{"formula": "gas-phase reaction TaF4Br → TaF4 + Br", "xc": "ωB97M(2)//PBE0-D3(BJ)", "bond strength as the dissociation enthalpy at T = 298 K [kJ mol⁻¹]": 347.1}